formula	symmetry	system	functional	longest distance from B to its first shell of neighbours [Å]	strain normal to the (010) plane [%]
Mg3B5C	Amm2	-2.4% biaxial strain in the (010) plane	DFT-PBE	1.745	0.517